Q: What does r2SCAN molecular dynamics give for the recoil ejection of RuH from the surface of Ru(0001), with a full layer of H in fcc hollows (outward-normal kick to the whole RuH group incl. shared ligands, 9 Ru-Ru, 2 Ru-H and 2 H-Ru bonds to the surface, Ru 1.04 Å below the highest atom, 1.01 nm² cell, 0 K, single trajectory at 8.631 eV recoil, departing fragment = kicked atoms plus ligands still attached, minus any that broke away)?
A: The peak binding force on the escaping fragment is 3.08 eV/Å and the elevation gain of the outgoing fragment where the pull-back force peaks is 2.32 Å.